B₂NP (space group Cmm2, #35) by PBE+D3(BJ) → hole mass (harmonic mean over directions) 0.466 m_e
In₂GaAl₂P₅ (space group Cm, #8) by GGA-PBE → hole mass (harmonic mean over directions) 0.244 m_e
scheelite-type NaO₄I, (001) plane strained biaxially by +3% by LDA (remark: doubtful) → hole mass (harmonic mean over directions) 3.870 m_e
Ba2O3 (space group I41md) by GGA-PBE (remark: doubtful) → hole mass (harmonic mean over directions) 1.691 m_e